černýite (CCdTS), neutral V<sub>Sn</sub> defect, Sn-rich limit by DFT-r2SCAN (remark: ends as Cu on Sn's site beside a vacancy of Cu) => formation energy 2.36 eV
niobium iron antimonide (#216), neutral V<sub>Sb</sub> defect, Sb-rich limit by DFT-r2SCAN (remark: ends as Nb on Sb's site beside a vacancy of Nb) => formation energy 5.36 eV
pyrochlore yttrium ruthenate, neutral V<sub>Ru</sub> defect, Ru-rich limit by DFT-r2SCAN (remark: ends as Y on Ru's site beside a vacancy of Y) => formation energy 3.80 eV
intermetallic YAgSn (#186), neutral V<sub>Sn</sub> defect, Sn-rich limit by DFT-r2SCAN (remark: ends as Ag on Sn's site beside a vacancy of Ag) => formation energy 2.46 eV
CuAu2F8 (P21/c), neutral Au vacancy, Au-rich by DFT-r2SCAN (remark: ends as Cu on Au's site beside a vacancy of Cu) => formation energy 3.89 eV
CuNbO3 (C2/m), neutral Nb vacancy, site 4h at 0 0.2 0.5, Nb-rich by DFT-r2SCAN (remark: ends as Cu on Nb's site, 4.5 Å from a vacancy of Cu) => formation energy 8.82 eV
CaAl<sub>2</sub>SiO<sub>6</sub> (#9), neutral V<sub>Si</sub> defect, Si-rich limit by DFT-r2SCAN => formation energy 12.59 eV
manganese scandium selenide (MnSc<sub>2</sub>Se<sub>4</sub>) (#227), neutral V<sub>Sc</sub> defect, Sc-rich limit by DFT-r2SCAN (remark: ends as Mn on Sc's site, 4.6 Å from a vacancy of Mn) => formation energy 6.33 eV
Ba3Zn5In2O11 (F-43m), neutral In vacancy, In-rich by DFT-r2SCAN (remark: ends as Zn on In's site beside a vacancy of Zn) => formation energy 8.06 eV
thiospinel CoRh2S4 (Fd-3m), neutral Rh vacancy, Rh-rich by DFT-r2SCAN (remark: ends as Co on Rh's site beside a vacancy of Co) => formation energy 2.15 eV
intermetallic CoPt<sub>5</sub> (#65), neutral V<sub>Pt</sub> defect, Wyckoff position 2c at (0.5, 0, 0.5), Pt-rich limit by DFT-r2SCAN (remark: ends as Co on Pt's site beside a vacancy of Co) => formation energy 1.00 eV
L12 TiCo<sub>3</sub>, neutral V<sub>Ti</sub> defect, Ti-rich limit by DFT-r2SCAN (remark: ends as Co on Ti's site beside a vacancy of Co) => formation energy 2.45 eV
fct CoPt, neutral V<sub>Pt</sub> defect, Pt-rich limit by DFT-r2SCAN (remark: ends as Co on Pt's site, 4.6 Å from a vacancy of Co) => formation energy 1.78 eV
iron platinum nitride (Fe<sub>3</sub>PtN) (#221), neutral V<sub>Pt</sub> defect, Pt-rich limit by DFT-r2SCAN (remark: ends as Fe on Pt's site beside a vacancy of Fe) => formation energy 1.67 eV
rock-salt holmium monotelluride, neutral V<sub>Ho</sub> defect, Ho-rich limit by r²SCAN+rVV10 => formation energy 0.01 eV
KNaGdTaO5 (P4/nmm), neutral Gd vacancy, Gd-rich by DFT-r2SCAN (remark: ends as K on Gd's site beside a vacancy of K) => formation energy 12.50 eV
Sr3Si2B6O16 (P-1), neutral Si vacancy, Si-rich by DFT-r2SCAN (remark: ends as another defect, in which one B atom has moved into the empty site) => formation energy 11.61 eV
intermetallic ScMn<sub>6</sub>Sn<sub>6</sub> (#191), neutral V<sub>Sn</sub> defect, under tin-rich conditions, on the 2c site at fractional coordinates 1/3, 2/3, 0 by DFT-r2SCAN (remark: ends as Mn on Sn's site, 4.8 Å from a vacancy of Mn) => formation energy 1.28 eV
CuGaTeSe (#9), neutral V<sub>Ga</sub> defect, Ga-rich limit by r²SCAN+rVV10 (remark: ends as Cu on Ga's site beside a vacancy of Cu) => formation energy 1.34 eV
CuInGeS4 (I-4), neutral In vacancy, In-rich by DFT-r2SCAN (remark: ends as Cu on In's site beside a vacancy of Cu) => formation energy 3.50 eV
intermetallic Y<sub>4</sub>ScRu<sub>5</sub> (#123), neutral V<sub>Y</sub> defect, Wyckoff site 2g, x = 0, y = 0, z = 0.19, yttrium-rich environment by DFT-r2SCAN (remark: ends as Ru on Y's site beside a vacancy of Ru) => formation energy 1.80 eV
copper scandium oxide (Cu<sub>2</sub>Sc<sub>2</sub>O<sub>5</sub>) (#33), neutral V<sub>Sc</sub> defect, 4a site (0.21, 0.28, 0.39), Sc-rich conditions by DFT-r2SCAN (remark: ends as Cu on Sc's site, 4.5 Å from a vacancy of Cu) => formation energy 10.64 eV
lanthanum zinc germanide (La<sub>2</sub>Zn<sub>6</sub>Ge<sub>3</sub>) (#189), neutral V<sub>Ge</sub> defect, Ge-rich limit by DFT-r2SCAN (remark: ends as Zn on Ge's site, 4.9 Å from a vacancy of Zn) => formation energy 1.40 eV
In3AlP4 (P-43m), neutral Al vacancy, Al-rich by DFT-r2SCAN (remark: ends as P on Al's site beside a vacancy of P) => formation energy 4.52 eV